K2Si4S9 (P1, No. 1) by r2SCAN -> magnetic moment 0.0 Bohr magnetons per atom
Ac2CoInO6 (C2/m, No. 12) by r²SCAN+U -> magnetic moment 0.0 Bohr magnetons per atom
Rb2Be2O3 (I2_13, No. 199) by HSE06 -> magnetic moment 0.0 Bohr magnetons per atom
CaMg2NiO4 (P4/mmm, No. 123) by PBE -> magnetic moment 0.0 Bohr magnetons per atom